{"compound": "C at the fcc Ag Σ5 (210)[001] symmetric tilt GB", "system": "area per solute atom of 0.75 nm²", "method": "RPBE", "remark": "the same calculation in r2SCAN missed its lab check", "min E_seg vs. interstitial solute in bulk Ag (E_seg < 0: segregation favored) [eV]": -0.20}